Simulation summary

## AuSn3Sb2 (I4/mmm), point defect Ge_Sn (next to 4 Au and 2 Sb), 1 in 15
HSE results
substitution energy: 0.77 eV

## Ta3B2 (P4/mbm), O substituting for B, 1 in 12
MACE-MPA-0 (machine-learned potential) results
substitution energy: 0.91 eV

## Cu2SnTe3 (Cm), point defect S_Te (next to 3 Cu and 1 Sn), 1 in 15
GGA-PBEsol results
substitution energy: -0.40 eV

## K2NiF4-type Ba2ZrO4, point defect C_O (next to 2 Zr), 1 in 20
r²SCAN+D3(BJ)-ATM results
substitution energy: 9.08 eV

## GaBiO4 (Cmmm), point defect S_O (next to 1 Bi and 2 Ga), 1 in 16
HSE results
remark: doubtful: it includes the strain energy of another functional's geometry
substitution energy: 3.25 eV

## TiNbWCo9 (Amm2), Al substituting for Co (next to 8 Co, 2 Nb and 2 W), 1 in 18
HSE results
substitution energy: -1.02 eV

## TiS2I2, point defect Sb_S (site 1 of 2) in a sheet, 1 in 12
r²SCAN results
substitution energy: 1.54 eV

## 4H-ZnS, point defect Zr_Zn (site 2 of 2), 1 in 16
MACE-MPA-0 (machine-learned potential) results
substitution energy: -0.13 eV